First-principles data

At the r2SCAN+rVV10 level, Pa-3 CoS2(100) on I4/mmm TiAl3(001) shows an interfacial work of separation of 2.53 J/m^2 and a shortest nearest-neighbour distance across the interface of 2.28 angstrom.
At the r2SCAN+rVV10 level, Nb2C(100) (Pnma) deposited on MgAl2C2(10-11) (P-3m1) shows a shortest nearest-neighbour distance across the interface of 1.98 angstrom and an interface dipole barrier of 0.32 eV.
According to r2SCAN with HSE06 band edges, the Pt–AlAs(110) interface (remark: this method failed a lab check: a barrier's change between two contacts on one III–V crystal; this method failed a lab check: a barrier's change between two nitrides or other such compounds on Si or Ge) has a φBn of 1.04 eV and a φBp of 0.95 eV. When Pt on AlAs (zincblende) is measured, the Schottky barrier for electrons is 1 eV (300 K).
At the r2SCAN+rVV10 with HSE06 band edges level, W(110) (Im-3m) on top of LaN(100) (Fm-3m) (remark: this method failed a lab check: a barrier's change between two metals on one substrate) shows a φBn of -0.61 eV and a φBp of 1.25 eV.
At the r2SCAN+rVV10 level, Hf-terminated orthorhombic perovskite-type SrHfO3(101) with a Pd(001) overlayer (remark: this method failed a lab check: a work of adhesion's change between two substrates) shows an interfacial work of separation of 1.60 J/m^2, an adhesion work (no more than twice the surface energy of the metal) of 1.60 J/m^2 and a contact angle of 104 deg.
At the r2SCAN+rVV10 with HSE06 band edges level, β-YF3-type YF3(111) with an Ir(001) overlayer shows a φBn of 4.85 eV.
According to dielectric-dependent PBE0, the amorphous Nb2O5/1L WSe2 insulator-semiconductor interface (remark: a learned potential made the glass; this method failed its lab check) has a calculated gate dielectric bandgap of 5.268 eV.
At the r2SCAN+rVV10 level, CrB-type YSi(010) with an Ag(111) overlayer (remark: this method failed its lab check) shows an interfacial work of separation of 1.79 J/m^2, an adhesion work (no more than twice the surface energy of the metal) of 1.79 J/m^2 and a contact angle of 63 deg.
According to r2SCAN+rVV10, Sb2Te3(0001) (R-3m) deposited on CsO(010) (Immm) has an interfacial work of separation of 0.40 J/m^2, a shortest nearest-neighbour distance across the interface of 3.55 angstrom and an interface dipole barrier of 1.80 eV.
According to r2SCAN+rVV10 with HSE06 band edges, TaB2(10-12) (P6/mmm) on top of CaHI(001) (P4/nmm) (remark: this method failed a lab check: a barrier's change between two metals on one substrate) has a φBn of 0.74 eV and a φBp of 3.18 eV.
According to r2SCAN+rVV10 with HSE06 band edges, the Cd(10-10)–1L GeS interface (remark: this method failed a lab check: a barrier's change between two contacts, against spectra) has a φBn of 0.798 eV and a φBp of 1.602 eV.
According to HSE06+SOC, Ge/In0.625Al0.375P on Ge(110) has a VBM of Ge relative to In0.625Al0.375P of 1.159 eV, a calculated band gap Eg of Ge of 0.716 eV and a calculated band gap Eg of In0.625Al0.375P of 2.075 eV.